DFT results

compound  symmetry  case  method  remark  result
beta-carborundum  -  Pt substituting for Si, 3C polytype, charge -1, spin 3/2, about Td symmetry, nucleus: Si with 4 C at 1.87 to 1.89 Å, 6.17 Å from the atom with the most spin, mean of 12 alike  DD-PBE0 on HSE06 geometries  the isotropic part lacks core polarization  isotropic HFCC of ²⁹Si -0.57 MHz; anisotropic part b of the silicon-29 hyperfine interaction (where A∥ = a + 2b) -0.27 MHz
OH-terminated α-Al2O3(0001) with 15.3 bridging OH nm⁻²  -  band of the C-C stretch of CH bonded to two C and Ru (mixed with the bend of CH bonded to two C and Ru; the lower in wavenumber of 2 such; 2 modes per cell) at the reacting site after the step O-H* + Ru(EtCp)2 → O-Ru(EtCp)* + EtCpH, simulation cell of 1.4 nm²  r2SCAN+rVV10  such values missed their lab check in r2SCAN+rVV10; the product may have lower forms  intensity-weighted average harmonic wavenumber 1387 cm⁻¹; harmonic wavenumber with deuterium substituted for hydrogen 1319 cm⁻¹
amorphous InZnO_x (In/Zn = 1/2)  -  O atom (bonded to 4 Zn at 1.95 to 2.04 Å), defect-free quenched configuration #5  DFT-r2SCAN  such values missed their lab check; a learned potential made the glass  NQCC C_Q for ¹⁷O 2.82 MHz; EFG asymmetry parameter η 0.82
cubic Sc2O3  Ia-3  Mg on Sc's site next to N on O's site, charge 0, on the Sc site with 6 O at 2.08 to 2.16 Å, atom: Mg with 5 O at 1.97 to 2.14 Å, part of the defect  DFT-r2SCAN  -  QTAIM atomic charge of Mg in the ground state 1.68 e
polar orthorhombic (Pca21) Hf0.5Zr0.5O2 with Tb on 18.8% of the cation sites and compensating vacancies on 4.69% of the O sites  -  stress-free, one quasi-random Hf13Zr13Tb6O61 cell  r2SCAN+rVV10  not checked against measurements; the polar phase is strongly distorted; a more distorted form of the stress-free polar phase is lower  B_VRH 196 GPa; Hill-averaged shear modulus 80 GPa
inverse spinel dizinc stannate  P4122  interstitial Ar atom, atoms exchanged with reservoirs of the pure elements  rev-vdW-DF2 with HSE06 band edges  a lower state may be missing; not checked against measurements  formation energy with the Fermi level at midgap 5.71 eV; stable charge state q at midgap E_F 0.00 e
gas-phase proton-transfer ligand exchange between WOF4 and (CH3)2NNH2 forming WO(CH3N(CH3)NH)F3 + HF  -  -  ωB97M-V//ωB97X-D3(BJ)  this method missed its lab check on activation energies; the saddle lies below the separated products  Δ‡H at 298 K (singlet PES, referenced to separated reactants) -16.8 kJ/mol
adsorbate-free Mo(110)  -  C atom (bonded to 2 H and 2 C) of intact adsorbed Si(nPr)(OMe)3, at a coverage of 0.65/nm²  r2SCAN ΔSCF on r2SCAN+rVV10 geometries  not checked against measurements; at best metastable, as a reacted form is lower; the hole is probably overscreened in this small cell; a charge-transfer final state, so the main line may lie higher  core-level C 1s binding-energy shift (relative to C bonded to 2 H and 2 C in gaseous Si(nPr)(OMe)3, after adding the adsorbate-free surface's work function) 0.68 eV; final-state (screening) part of the C 1s shift (relative to C bonded to 2 H and 2 C in gaseous Si(nPr)(OMe)3, after adding the adsorbate-free surface's work function) -1.27 eV
elementary step SiH4(ads) + F(ads) → SiH3(ads) + HF(ads) on Si-terminated Mo3Si(110) at a precoverage of 17.7 F nm⁻²  -  A = 1.35 nm²  rev-vdW-DF2  this method missed its lab check on clean surfaces' barriers; the surface itself rearranges; it may split as it lands; the layer rearranges into a higher form than its reference, and a lower one may exist; only an estimate, as no saddle converged  reaction barrier referenced to the separately adsorbed reactants 2.58 eV
reaction Al(CH3)2Cl* → Al(CH3)Cl* + CH3* on Al-terminated θ-CuAl2(001) precovered with 2.2 Me-amd per nm²  -  1.83 nm² cell, Me-amd: N,N'-dimethylacetamidinate  r2SCAN+rVV10//rev-vdW-DF2  the same calculation in rev-vdW-DF2 missed its lab check on clean surfaces' barriers; the layer has a lower arrangement that the search missed; the barrier may be too high, as the path starts above the reactants' lowest state; counts from the reactant's rearranged layer; the top may be too high, as its layer is in a higher form than the reactant's  E_TS relative to the gas-phase reactant -0.72 eV
β-phase Si3N4(0001) at coverages of 6.0 NH2 nm⁻² and 6.0 NH nm⁻²  -  reaction Al-N-H* + TiCl4 → Al-N-TiCl3* + HCl (next cycle's ligand exchange; following N-H* + AlMe3 → N-AlMe2* + CH4 and then N-AlMe2* + NH3 → N-AlMe(NH2)* + CH4 and then N-AlMe(NH2)* + NH3 → N-Al(NH2)2* + CH4; the grafted Al is bonded to one N and two NH2 of the surface), simulation cell of area 1.50 nm²  r2SCAN+rVV10  -  energy of the slab's highest occupied state with respect to vacuum prior to reaction -4.44 eV; vacuum-aligned lowest empty level of the slab before the surface reaction -0.80 eV; E_HOMO − E_vac of the slab after the reaction step with any gaseous product removed -5.98 eV; E_LUMO of the reacted slab vs. vacuum (any gas-phase product removed) -3.59 eV
the reaction Ir(EtCp)(cod)* → Ir(EtCp)* + cod* on Ir(211) precovered with 7.7 O per nm²  -  1.82 nm² cell, cod: 1,5-cyclooctadiene  harmonic transition-state theory on rev-vdW-DF2  this method missed its lab check on clean surfaces' barriers; any barrier to entering the layer is left out; may be too fast, as any rise to the separated fragments isn't counted  log10 γ (reaction probability per gas-phase collision with the surface, no blocking by the layer, 300 °C) 0.0